Calculated properties

crystal & space group & case & method & remark & result & expt. \\
\hline
Li2NbBiO6 & R-3 & (11-20) face, slab thickness = 5.2 Å & DFT-PBEsol & - & theoretical smallest valence-to-conduction band gap at the same k-point 1.286 eV & - \\
ordered InSe0.5S0.5 & R3m & 2D sheet, 1L & optB88-vdW & - & theoretical smallest valence-to-conduction band gap at the same k-point 1.837 eV & - \\
Sn2Ge3SeTe4 & Cm & - & DFT-PBEsol & - & a-axis lattice constant 22.20 Å; cell length b 4.219 Å; c 6.088 Å; mass density 6.321 g/cm³; average distance from each atom to its closest neighbor 2.812 Å; β (conventional cell) 105.7 ° & - \\
δ3-MoN & - & Sn_Mo center (site 2 of 2), site fraction 1/16 & PET-OMat-S (machine-learned potential) & - & substitutional energy 4.52 eV & - \\
LaYO3 & P3m1 & - & DFT-PBE & - & theoretical largest energy gap near the Fermi level 4.047 eV; theoretical gap between the highest occupied and lowest unoccupied levels 4.047 eV & - \\
ordered Mg0.5Zn0.5O & P3m1 & Cu_Zn center, site fraction 1/9 & DFT-PBE & - & substitutional energy 2.59 eV & - \\
Bi2SbSe3 & P-3m1 & Pb_Sb center, site fraction 1/4 & DFT (r2SCAN) & - & substitutional energy -1.12 eV & - \\
Al8C3Si2Ge & Cm & - & SCAN & doubtful: it includes the strain energy of another functional's geometry & ΔE_mix vs. Cm Al8C3Si3 and Cm Al8C3Ge3 -2.966 meV atom⁻¹ & - \\
Ti2P & P31m & Se substituting for P (site 2 of 2), 1 in 9 & DFT-PBEsol & doubtful & density of states within about 0.4 eV of the Fermi energy 0.802 states/eV per atom & - \\
TaMoS3Se & P3m1 & V_S^{×} center (site 2 of 3), supercell size: 24 atoms, reference: pure elements & PBE+D3(BJ) & - & formation enthalpy 3.57 eV & - \\
rhombohedral In2O3 & - & (0001) face, slab thickness = 7.3 Å & DFT-PBEsol & - & E_vac − E_CBM 5.11 eV & In2O3 (Ia-3): electron affinity = 4.5 eV \\
HfSeTe & P3m1 & sheet, 3 layers & DFT (LDA) & doubtful & work function 5.13 eV & - \\
InPS4 & C2 & Si_P center, +0.75% biaxial strain in the (100) plane, 1/5 doping & r2SCAN+D3(BJ) & doubtful: the moment doesn't fit the electron count, so bands are partly filled on this k-mesh & net magnetic moment of the simulation cell (spin only) 0.567 Bohr magnetons; maximum local spin moment 0.059 Bohr magnetons & - \\
lautite (CuAsS) & Pnma & (001) face, slab thickness = 10.7 Å & DFT (LDA) & doubtful: it includes the strain energy of another functional's geometry & surface energy 1.23 J/m² & - \\
CeCuBi & F-43m & (110) surface, 4.8 Å film & DFT-PBE & - & maximum local spin moment 0.792 Bohr magnetons; density of states within about 0.2 eV of the Fermi energy 2.538 states/eV per atom; spin polarisation in the vicinity of the Fermi level 55.28 % & - \\
Ge2Si & Pm & V_Si^{×} center (site 4 of 4), 24-atom supercell & DFT-PBE & - & theoretical gap between the highest occupied and lowest unoccupied levels 0.000 eV & - \\
Nb2FeNiS2 & Pm & Sb_Nb center (site 2 of 2), dopant: Sb, 25% & DFT-PBE & doubtful & density of states within about 0.4 eV of the Fermi energy 0.694 states/eV per atom & - \\
ZrRuO4 & Cmmm & - & DFT (r2SCAN) & - & theoretical largest energy gap near the Fermi level 0.325 eV; theoretical gap between the highest occupied and lowest unoccupied levels 0.325 eV & - \\
TiTaTe4 & P-3m1 & - & rev-vdW-DF2 & - & density of states within about 0.4 eV of the Fermi energy 0.565 states/eV per atom & - \\
NaSb & P2_1/c & (001) face, slab thickness = 5.5 Å & DFT-PBEsol & - & E_vac − E_CBM 2.48 eV & - \\
Cd2PCl & R3m & (11-20) face, slab thickness = 10.8 Å & HSE06+D3(BJ) & - & E_vac − E_CBM 3.69 eV & - \\
InBP2 & R3m & - & DFT-PBE & - & ΔEf 0.14 eV atom⁻¹ & - \\
CaGaN & P4/nmm & (100) face, slab thickness = 8.8 Å & DFT-PBEsol & - & surface energy 1.24 J/m² & - \\
In5P2AsSb2 & P1 & neutral In vacancy (site 2 of 5), 30-atom cell & DFT (r2SCAN) & - & average nearest-neighbor outward relaxation at the defect site -0.642 Å; maximum host-atom displacement 2.356 Å & - \\